- Pb2CGe (P-4m2): DFT-LDA bulk modulus 67 GPa